Calculations on a (110) slab of Co4AgAl5 (No. 123) (d_slab = 8.0 Å) with hybrid DFT (HSE06) yield an E_vac − EF of 4.7 eV.
With hybrid DFT (HSE06), we obtain for a neutral nitrogen interstitial defect (N(i)) in NpH3 (No. 164) (48 atoms/cell) a D(E) averaged from about 0.4 eV below to about 0.4 eV above EF of 0.191 states/eV per atom, a DOS spin polarization near EF of 20.62 %, a total spin moment ms of the cell of 0.796 μB and a maximum spin magnetic moment on a single atom of 2.981 μB.
Calculations on ZnSiSb2 (No. 122) with PET-OMAD-S (machine-learned potential) yield a compression modulus of 52 GPa.
Calculations on the (001) surface of Ni8ZnSi2 (Immm) (15.8 Å film) with hybrid DFT (HSE06) yield a D(E) averaged from about 0.2 eV below to about 0.2 eV above EF of 0.363 states/eV per atom.